First-principles data

Formula & Symmetry & Case & Functional & Remark & Total magnetic moment per cell [Bohr magnetons] & Largest atomic spin magnetic moment [Bohr magnetons] \\
\hline
Hf₅S₈Se₂ & P3m1 & point defect V_Se⁰ (site 2 of 2), 45 atoms per supercell & rVV10 & doubtful: the moment doesn't fit the electron count, so bands are partly filled on this k-mesh & 1.28 & 0.166 \\